Simulation summary

At the PBE+D3(BJ) level, ordered W₀.₅Mo₀.₅SSe (No. 187) (uniaxial strain ∥ [1-100]: -2%) shows a volume of 18.3 Å³ per atom.